Formula; Space group; System; Theory; Remark; Result
a-InGaZnO4 (cooling rate 270 K/ps); -; "In atom (bonded to 6 O; 3.32 Å from the defect) at an O vacancy (charge +2; the missing O was bonded to 1 In and 2 Zn; nearest metals Zn at 1.9 Å, Zn at 2.3 Å, In at 2.4 Å, Zn at 3.3 Å and In at 3.3 Å)"; DFT (r2SCAN); "not checked against measurements; a learned potential made the glass; without the cell's charged background, about 0.2 eV higher per unit of positive charge; with the core hole its sign may differ"; "initial-state In 1s binding-energy shift (relative to its element's mean in the defect-free film) 0.20 eV; initial-state In 1s binding-energy shift (relative to the same atom without the defect) -0.34 eV"
InGaZnO4 in the R3m structure with 25% Ge occupancy of the In positions (dopant density 3.1×10²¹ cm⁻³); -; crystal with separate Ga and Zn layers, neutral dopants in a periodic supercell, undoped r2SCAN lattice parameters, without SOC; TASK on r2SCAN geometries; not checked against measurements; dopant scattering potential for electrons (rms matrix element times cell volume, between states 1.12 Å⁻¹ apart and 2.69 eV from the band edge) 27 eV Å³
rutile-type TiO2 with 1 substitutional Y on the Ti sublattice and 1 interstitial Li per 8-formula-unit cell; -; stress-free P1 phase, most stable arrangement tested, ideal rutile frame with a ≤ b, single-domain state at fixed strain and 0 K; r2SCAN+rVV10 with PBEsol's Born charges and ε∞; "this method missed its lab check; the cell is polar, so this may be a frozen ferroelectric's response; undoped rutile TiO2 comes out much too soft"; "permittivity between fields of ±1 MV/cm (along c) 77.9; polarization induced by 1 MV/cm (along c, in the stiffer sense) 6.27 μC/cm²; energy density stored at 1 MV/cm (along c, in the stiffer sense) 3.05 J/cm³; polarization induced by 1 MV/cm (along c, in the softer sense) 7.35 μC/cm²; energy density stored at 1 MV/cm (along c, in the softer sense) 3.78 J/cm³"
bare Cu(111); -; "reaction Ru(EtCp)2 → C14H17Ru* + H* (by C-H scission; Ru(EtCp)2 = bis(ethylcyclopentadienyl)ruthenium) at a full inhibitor layer of 2,2,6,6-tetramethyl-3,5-heptanedione (enol) (bound by Hthd → C11H19O2* + ½ H2; 1.3 per nm²), 1.48 nm² cell"; rev-vdW-DF2//r2SCAN+rVV10; "not checked against measurements; the inhibitors move aside, over an unknown barrier"; "transition-state energy (relative to the separated reactants) 0.99 eV; activation barrier (from the adsorbed state) 1.64 eV; shift of the transition-state energy by the inhibitor (inhibited less uninhibited surface, each at its best site) 0.65 eV; reaction energy (from the separated reactants to the adsorbed products) 0.26 eV"
β-Si3N4(0001) with 6.0 surface NH2 and 6.0 surface NH species per square nanometre; -; reaction N-H* + SiMe3(NEt2) → N-SiMe3* + HNEt2 (first ligand exchange), cell cross-section 1.50 nm² parallel to the surface; HSE06-D3(BJ)//r2SCAN+rVV10; "not checked against measurements; the by-product is still bonded"; reaction energy (from the separated reactants to the adsorbed products, before desorption) 0.98 eV
orthorhombic MoNi3; Pmmn, No. 59; (101) top surface, in-plane current perpendicular to [010], single crystal, fully diffuse surfaces, setting with a < b; r2SCAN + a Boltzmann size-effect model; "not checked against measurements; its bulk resistivity comes from a calculation that missed its lab check"; "square-wire resistivity at 295 K (5 nm wide) 121 μΩ cm; square-wire resistivity at 295 K (10 nm wide) 84.6 μΩ cm; square-wire resistivity at 295 K (20 nm wide) 66.8 μΩ cm"
the aqueous oxidation of the Si-H bond of Si(SiH3)3-H (a cluster model of silicon) by ClO⁻; -; 3 further explicit waters, etchant at 1 mol/L, multistep oxidation; ωB97M-V/C-PCM//B3LYP-D4; this method missed its lab check; "Gibbs energy of the reactant complex relative to the separated reactants (25 °C) 34.1 kJ/mol; Gibbs energy of the first transition state relative to the separated reactants (Si-O forms, 25 °C) 58.1 kJ/mol; Gibbs energy of the intermediate relative to the separated reactants (adduct, 25 °C) 50.4 kJ/mol; Gibbs energy of the second transition state relative to the separated reactants (H-O forms, Si-H breaks and O-Cl breaks, 25 °C) 96.7 kJ/mol; Gibbs energy of the product complex relative to the separated reactants (25 °C) -361.4 kJ/mol"
an isolated pair of neutral C and V atoms; -; lowest electronic state found, relative to the separate atoms; scalar-relativistic CCSD(T); not checked against measurements; interaction energy (1.4 Å apart) -2.697 eV
Cl-passivated Si(001)-(2×1); -; "reaction H2(g) + Cl* → H* + HCl(g) (exchange with a surface group; the two bonds swap partners) at a surface Ge atom next to Ge, cell cross-section 2.36 nm² parallel to the surface"; HSE06-D3(BJ)//r2SCAN+rVV10; not checked against measurements; "activation barrier (from the adsorbed state) 1.81 eV; transition-state energy (relative to the separated reactants) 1.76 eV; reverse barrier (from the adsorbed products) 1.49 eV"
SiO2(101) (α-cristobalite, single SiOH: 4.9 nm⁻²); -; "N atom (in C4H14HfN3; bonded to 2 H and Hf; accepting an H bond from O) of the adsorbed product of the step O-Hf(C5H5)(NMe2)2* + NH3 → O-Hf(NH2)(NMe2)2* + CpH (earlier: HfCp(NMe2)3 binds at O-H and loses NMe2 as HNMe2), coverage = 0.61/nm2"; r2SCAN on r2SCAN+rVV10 geometries; the product may have lower forms; "Bader charge of N (ground state) -1.41 e; Bader charge of N (with the core hole, counting its charge) -1.26 e; adsorbate's gain of Bader electrons with the core hole (which overstates the charge transfer) 0.15"
surface step SiHOC(CH3)(CHC(CH3)(O))* → SiOC(CH3)(CHC(CH3)(O))* + H* on the Ni(111) surface; -; -; harmonic transition-state theory on RPBE//rev-vdW-DF2; -; "log10 of the forward rate constant in s⁻¹ (200 °C) 8.9; log10 of the forward rate constant in s⁻¹ (300 °C) 9.7; log10 of the forward rate constant in s⁻¹ (400 °C) 10.2; log10 of the backward rate constant in s⁻¹ (300 °C, per site at unit coverages) 8.9"
gas-phase dissociative ionization e⁻ + AcOtBu → CH3C(O)OC(CH3)2⁺ + CH3 + 2 e⁻; -; parent molecule: tert-butyl acetate; r2SCAN-D4//ωB97X-D3(BJ); -; thermochemical threshold energy at 0 K 9.67 eV
the aqueous cleavage of the Ga-O bond of Ga(OH)2(H2O)-OSn(OH)3 (a cluster model of an oxide of In, Ga, Zn or Sn, such as IGZO or ITO) by oxalic acid; -; 3 further explicit waters, etchant at 1 mol/L, a path on which the metal first binds the new group; PBE0-D3(BJ)/SMD//B3LYP-D4; "this method missed its lab check; the metal has fewer neighbors than in many solids, so may react far more easily than its film; the metal may hold too few waters; ωB97M-V's barriers on metals are below measured ones; forms with a further bridge, which can be much lower, were left out"; "Gibbs energy barrier at 25 °C (largest rise from the reactants or any minimum reached first) 55.6 kJ/mol; log10 of the Eyring rate per bond in s⁻¹ (25 °C, 1 mol/L of etchant) 3.1"
hydroxylated (-111) surface of monoclinic HfO2 with 2.3 terminal OH/nm² and 2.3 bridging OH/nm²; -; "band of the skeletal bend at C bonded to Mo and O (mixed with the skeletal bend at Mo bonded to five C and O; the 2nd highest in wavenumber of 3 such; one mode per cell) at the reacting site after the step Mo(CO)6 → Mo(CO)5* + CO, cell covering 1.3 square nanometres"; DFT-PBEsol; "not checked against measurements; the product may have lower forms; rough, from few k-points"; infrared intensity (per cell, summed over both in-plane directions) 6.9 km/mol
the gas-phase dissociative ionization e⁻ + C2F5Br → CF3CFBr⁺ + F + 2 e⁻; -; parent molecule: bromopentafluoroethane; ωB97M-V//ωB97X-D3(BJ); -; thermochemical threshold energy at 0 K 13.73 eV
(2×1)-reconstructed Ge(100) surface with each dimer atom capped by a single H; -; band of the bend of GeH bonded to three Ge (10 modes per cell) at the reacting site before the step Ge-H* + Hf(NEtMe)4 → Ge-Hf(NEtMe)3* + HNEtMe, cell covering 1.3 square nanometres; r2SCAN+rVV10; -; "harmonic wavenumber of the band's lowest mode 540 cm-1; harmonic wavenumber of the band's highest mode 563 cm-1"
aqueous equilibrium C4H16N3³⁺ ⇌ C4H15N3²⁺ + H⁺; -; ligand, in any protonation state: diethylenetriamine; LC-ωPBE-D3(BJ)/SMD//B3LYP-D4 with no outer waters and a literature proton hydration energy; "the same calculation in ωB97M-V/SMD missed its lab check; the method's mean absolute error on like measurements is 3.8 log units"; pKa at 25 °C 3.2
the gas-phase reaction SiCl4 → SiCl3 + Cl; -; -; optB88-vdW//PBE0-D3(BJ); -; reaction enthalpy at 298 K 429.7 kJ/mol
bare NiAl(110) surface; -; C atom (bonded to N and 3 C) of intact adsorbed tBuNH2, coverage = 1.08/nm2; r2SCAN on r2SCAN+rVV10 geometries; -; Bader charge of C (ground state) 0.35 e
dissociation of adsorbed MoF6 into adsorbed MoF5 and F on Mo(111); -; -; rev-vdW-DF2; this method puts whole depositions too far uphill; reaction energy (each species adsorbed separately) -2.36 eV
beta-Ga2O3; C2/m, No. 12; F_O–V_Ga, charge -1, spin 1/2, on the Ga site with 4 O at a mean 1.84 Å and the O site with 3 Ga at a mean 1.91 Å, about Cs symmetry, nucleus: Ga with 4 O at 1.83 to 1.87 Å, 3.23 Å from the atom with the most spin, mean of 2 alike; PBEsol on HSE06 geometries; -; "quadrupole coupling eQVzz/h of ⁶⁹Ga 15.3 MHz; net spin on the atom (in its Voronoi cell) -0.001 electrons"
zinc-blende BP; F-43m; Fe on B's site; DFT (r2SCAN); -; "Bader charge of the Fe atom (defect charge +1) 0.32 e; Bader charge of the Fe atom (defect charge 0) 0.30 e"
dissociation of WF5 into WF4 and F in the gas phase; -; -; ωB97M-V//ωB97X-D3(BJ); not checked against measurements; bond dissociation energy at 0 K 4.59 eV
[Hf(HPO4)(OH)4(H2O)]²⁻ in aqueous solution; -; "octahedral, singlet, ligand bound by 1 phosphoryl O, protonated at phosphoryl O; ligand, in any protonation state: phosphate"; ωB97M-V/SMD//B3LYP-D4 with 12 explicit outer waters; -; total intrinsic atomic orbital charge on the outer waters -0.51 e